rhombohedral sodium molybdenum oxide Na₃Mo₄O₁₂ in R3̄ / r²SCAN+U / atomic volume 14.3 Å³ per atom